First-principles data

| Compound | Case | Functional | ⟨d(Al–Te)⟩ (defect Al, 4 neighbors, 64-site cell, 1 k-point) [Å] |
|---|---|---|---|
| cubic zinc telluride | Al incorporated on the Zn sublattice, Td configuration in charge state +1 | RPBE at r2SCAN's lattice | 2.642 |